First-principles data

Task: estimate the HISS result for LaRh2Si2N (space group I4/mmm).
Answer: volume per atom 15.5 Å³/atom

Q: What does PET-MAD-S 1.6 (machine-learned potential) give for Ra2ZnSeO6 (space group Fm-3m) (remark: without LO-TO splitting)?
A: The highest Γ-point phonon frequency is 573 1/cm.